wurtzite OZn, migration of the B interstitial, path: the lowest for long-range travel within one plane, charge +3 | HSE06 (remark: not checked against measurements) | migration energy ΔE<sub>m</sub>: 1.33 eV | migration volume (positive if pressure raises the barrier): -2.5 Å3 | dE_m/dε for in-plane biaxial strain, (001) plane (ε > 0 in tension): 64 meV/% | min. dE_m/dε over orientations (uniaxial stress ∥ [100], tensile ε > 0): 10 meV/% | max. dE_m/dε over orientations (uniaxial stress ∥ [100], tensile ε > 0): 31 meV/%
the gas-phase reaction MgCp2 + HF → MgCpF + CpH | ωB97M(2)//PBE0-D3(BJ) (remark: not checked against measurements) | enthalpy of reaction at 298 K: -24.1 kJ mol⁻¹
oxygen vacancy near the Al<sub>2</sub>O<sub>3</sub>/Al<sub>0.25</sub>Ga<sub>0.75</sub>N(0001) interface, 2.9 Å into amorphous Al<sub>2</sub>O<sub>3</sub> from interface 2 (N face, (000-1), of Al<sub>0.25</sub>Ga<sub>0.75</sub>N), site bonded to 3 Al | TASK (remark: one site in one model; shallow levels aren't counted; includes a wider rearrangement of the stack; a lower structure may be missing) | thermodynamically stable charge state for E<sub>F</sub> at the Al<sub>0.25</sub>Ga<sub>0.75</sub>N valence band maximum: 2 e | stable charge q at the Al<sub>0.25</sub>Ga<sub>0.75</sub>N conduction-band edge Fermi level position: 0.00 e
W (Im-3m), Mn on W's site | PBEsol (remark: it's magnetic in only some functionals) | m<sub>loc</sub>(Mn defect), sign relative to the total moment of the cell: 2.05 μ_B
rutile-type TiO<sub>2</sub>, (101) film at -2% biaxial strain, space group P21/c, the ideal rutile cell's axes | LDA (remark: not checked against measurements) | lattice parameter a: 4.512 Å | length of lattice vector b: 4.460 Å | cell length c: 2.933 Å | formula-unit volume: 29.50 Å3 | max. cell-angle deviation from 90°: 1.9 deg
amorphous In-Ga-O with In:Ga = 3:1, O atom (of a hydroxyl; neighbours Ga at 1.92 Å (which has 3 O), In at 2.32 Å (6 O), In at 2.34 Å (6 O); H at 0.970 Å; 0.97 Å from the defect) at an O vacancy holding two H (charge +2; as one H on metal and a hydroxyl; the missing O was bonded to 2 In and 2 Ga; nearest metals Ga at 2.0 Å, In at 2.2 Å, Ga at 2.2 Å, In at 2.7 Å and Ga at 3.4 Å) | HSE06 on r2SCAN geometries (remark: such values missed their lab check; a learned potential made the glass) | ¹⁷O quadrupolar coupling constant C_Q: -6.21 MHz | electric-field-gradient (EFG) asymmetry η: 0.71
orthorhombic GaNiY (Pnma, orthorhombic), r²SCAN geometry, b < a < c setting | LAK + Boltzmann transport with a constant relaxation time (remark: the same calculation in r2SCAN missed its lab check on Hall coefficients for a constant mean free path; a component's sign depends on the scattering that is assumed) | ordinary R<sub>H</sub> at 295 K (H ∥ a, low-field limit, negative if electron-like): -0.375 ×10⁻¹⁰ m³/C | ordinary Hall coefficient R<sub>0</sub> at 295 K in a weak field parallel to b (negative for electron-like carriers): -6.06 ×10⁻¹⁰ m³/C | 295 K low-field ordinary Hall coefficient (B along c, electrons negative, holes positive): 0.628 ×10⁻¹⁰ m³/C | direction-averaged initial slope dρ_H/dB of the ordinary Hall resistivity at 295 K (negative if electron-like): -1.93 ×10⁻¹⁰ m³/C
cubic AsGa (F-43m, cubic), N on As's site at the coherent twin boundary on (111), rotation-type twin, net charge 0, vs. the equivalent bulk site | HSE06 on r2SCAN geometries (VASP) (remark: not checked against measurements) | E<sub>site</sub> at d = 1.2 Å from the fault center (cation-face side, hexagonal layer): 0.005 eV | site energy at 2.1 Å from the fault center toward the anion face (cubic stacking): 0.009 eV | segregation energy in a cubic-stacked layer 4.5 Å from the fault centre towards the cation face: 0.004 eV
zincblende CSi, Si-site Bi (Bi<sub>Si</sub>) | DD-RSH-CAM + a hydrogenic model with r2SCAN's band mass (remark: spin-orbit coupling matters here, and is left out; this method missed its lab check) | ε(1+/0) − E<sub>v</sub>: 2.40 eV | E<sub>c</sub> − ε(1+/0): 0.04 eV
low quartz (O<sub>2</sub>Si), Si-site Ga (Ga<sub>Si</sub>), charge +1, spin 1, about C1 symmetry, nucleus: O with 1 Si at 1.69 Å and 1 Ga at 1.93 Å, with the most spin, mean of 2 alike | HSE06 (remark: HSE06, which gave the structure, may spread the hole too far) | smallest-magnitude principal value of the ¹⁷O hyperfine tensor: 35.8 MHz | intermediate-magnitude principal value of the ¹⁷O hyperfine tensor: 37.0 MHz | ¹⁷O A-tensor eigenvalue of largest magnitude: -145 MHz | core spin-polarisation contribution to A<sub>iso</sub>(¹⁷O): 51.1 MHz
an extra Al atom in silicon-rich hydrogenated amorphous silicon nitride (SiN:H) with 13% H, charge +1, mean over cells' lowest sites | r2SCAN (remark: the glass is a bond-switching model) | spin moment of the whole cell (N↑ − N↓): 0 μ_B
bare Ru(0001), (diisopropylamino)silane adsorbed, 1.01 nm² cell | rev-vdW-DF2//r2SCAN+rVV10 (remark: this method missed its lab check on desorption; a lower, reacted state exists) | molecular E<sub>ads</sub>, negative for exothermic adsorption: -0.83 eV
low-density a-InGaZnO<sub>4</sub> model with ρ = 5.53 g·cm⁻³, interstitial H (charge 0; as H on metal; nearest metals Zn at 1.7 Å, Zn at 1.8 Å, Ga at 3.1 Å, Zn at 3.4 Å and Ga at 3.6 Å) | r2SCAN (remark: not checked against measurements; a learned potential made the glass; the structure isn't a minimum in HSE06; this form is never the stable one in HSE06) | In, Ga and H hyperfine-induced ESR width (SD of the full spectrum about its centre): 10.3 mT | overall ESR hyperfine broadening from In, Ga and H nuclei (standard deviation σ, single dominant nucleus excluded): 2.5 mT | normalized participation ratio of the spin density (~170-atom cell): 0.039
CH<sub>3</sub>CH(CH<sub>3</sub>)NCH adsorbed on the Si-terminated CoSi<sub>2</sub>(111) surface | rev-vdW-DF2 | Bader charge on the adsorbate (net): -0.66 e | work-function difference between the surface with and without the adsorbate, one adsorbate per 1.12 nm²: -0.90 eV | highest harmonic vibrational frequency of the adsorbate: 3027 cm^-1
Y–O bond cleavage in YF<sub>2</sub>(H<sub>2</sub>O)-OY(OH)<sub>2</sub>(H<sub>2</sub>O) (a cluster model of Y<sub>2</sub>O<sub>3</sub>) by H<sub>2</sub>O<sub>2</sub> in aqueous solution with the reagent's O–O bond left intact, 3 extra explicit H2O, [etchant] = 1 M, incoming ligand coordinates to the metal first | r2SCAN-D4/SMD//B3LYP-D4 (remark: this method missed its lab check; includes the metal's uptake of water; the metal may hold too few waters; forms with a further bridge, which can be much lower, were left out) | G(reactant complex) − G(separated reactants) at 25 °C: -66.1 kJ mol⁻¹ | Gibbs energy of activation for TS1 measured from the separated reactants (Y-O formation and H transfer, 25 °C): -51.4 kJ mol⁻¹ | free energy at 25 °C of the intermediate with the bond unbroken and a new non-aqua ligand on the metal centre, relative to the isolated reactants: -99.3 kJ mol⁻¹ | Gibbs energy of the second transition state relative to the separated reactants (Y-O forms and Y-O breaks, 25 °C): -67.3 kJ/mol | relative Gibbs energy of the post-reaction complex (25 °C, separated reactants as zero): -65.2 kJ mol⁻¹
an isolated pair of neutral V and Lu atoms, lowest electronic state found, relative to the separate atoms | scalar-relativistic MP2 (remark: not checked against measurements) | interaction energy at a separation of 0.8 Å: 347.6 eV | interaction energy at a separation of 0.9 Å: 198.7 eV | interaction energy at a separation of 1 Å: 116.4 eV | interaction energy at a separation of 1.1 Å: 69.36 eV | interaction energy at a separation of 2 Å: -0.439 eV | interaction energy at a separation of 2.2 Å: -0.696 eV
the I2 stacking fault on (0001) in a random hcp Ru0.667Mo0.333 alloy, without segregation | PBEsol on r2SCAN geometries (remark: the same calculation in r2SCAN missed its lab check) | SFE: 347 mJ/m²
cubic In<sub>2</sub>O<sub>3</sub> (space group Ia-3) in which Sn replaces 3.12% of the In atoms (9.5×10²⁰ cm⁻³), periodically repeated neutral dopants, site with 6 O neighbors and point symmetry -3, r2SCAN lattice constants of the pristine host, no SOC | TASK on r2SCAN geometries (remark: the same calculation in HSE06 missed its lab check; another form is close in energy, and other methods may prefer it) | calculated ΔE<sub>g</sub> (undoped host, same electron density, jellium background): -0.053 eV | upward shift of the absorption onset energy (pristine host, same electron density, uniform neutralising background): 1.084 eV | m*<sub>e</sub>,opt of the undoped host at matched carrier density with jellium compensation: 0.395 m₀ | unscreened ω<sub>p</sub> of the jellium-compensated pristine host at equal electron concentration: 1.83 eV
β-Si3N4 (P63/m), O on N's site next to P on Si's site, charge -1, spin 1/2, on the N site with 3 Si at a mean 1.73 Å, about C1 symmetry, nucleus: Si with 4 N at 1.73 to 1.76 Å, 2.99 Å from the atom with the most spin | HSE06 (remark: this charge is never the stable one; the isotropic part lacks core polarization) | ²⁹Si principal hyperfine coupling constant (smallest in magnitude): -33.4 MHz | middle principal silicon-29 HFC value by magnitude: -33.8 MHz | silicon-29 hyperfine interaction along the principal axis of strongest coupling: -38.6 MHz
reaction Ti(N(CH3)2)2Cl* → Ti(N(CH3)2)Cl* + N(CH3)2* on Al-terminated γ-TiAl(110) | harmonic transition-state theory on RPBE//rev-vdW-DF2 (remark: may include the slab's own magnetism) | log10(k<sub>f</sub>/s⁻¹) at 200 °C: 3.7 | log10(k<sub>f</sub>/s⁻¹) at 300 °C: 5.2 | log10(k<sub>f</sub>/s⁻¹) at 400 °C: 6.3 | log10 of the reverse rate coefficient in s⁻¹ per surface site at 300 °C, for unit coverages of the reacting species: 5.3
gas-phase reaction TaCl(NH2)4 → TaCl(NH2)3 + NH2 | r2SCAN-D4//PBE0-D3(BJ) (remark: not checked against measurements) | BDE at 298 K: 354.2 kJ mol⁻¹
gas-phase dissociation GeMe2Cl2⁺ → GeMeCl2 + CH3⁺ | ωB97M-V//ωB97X-D3(BJ) (remark: not checked against measurements) | 0 K dissociation energy: 3.01 eV
MgO/BeO superlattice (rock salt, (110) orientation), 1 and 1 cation planes in turn, stress-free, space group P21, pseudocubic axes a ≤ b, single domain at 0 K and fixed strain | PBEsol (remark: not checked against measurements; the rock-salt cell is probably only metastable; r2SCAN+rVV10 misses the rise in permittivity seen in real (Be,Mg)O films) | avg. static dielectric constant κ: 7.96 | out-of-plane ε<sub>s</sub>: 8.09 | static ε<sub>r</sub> (E ∥ a): 8.52 | static dielectric tensor component ε<sub>bb</sub>: 7.68 | total (ionic + electronic) dielectric constant in the c direction: 7.67
a-WO<sub>3</sub> with 4.1 OH/nm² (W native oxide model), reaction Hf(NMe2)4 → HfC8H24N4(H2)* (in which the surface's O-H bond parts, with what it took from the surface in brackets; Hf(NMe2)4 = tetrakis(dimethylamido)hafnium) at a full inhibitor layer of acetic acid (bound by AcOH + OH* → C2H3O2* + H2O; 3.4 per nm²), less one molecule per cell,, 1.46 nm² surface unit cell, gas-phase pressure of 10 Pa | transition-state theory on rev-vdW-DF2//r2SCAN+rVV10 (remark: not checked against measurements; one patch of a glass that a learned potential made; with estimated vibrations) | log10 of the site-normalized net reaction rate in s⁻¹ at 150 °C, with competing channels neglected: -0.7 | log10 of the site-normalized net reaction rate in s⁻¹ at 250 °C, with competing channels neglected: -1.6 | log10 of the site-normalized net reaction rate in s⁻¹ at 350 °C, with competing channels neglected: -2.2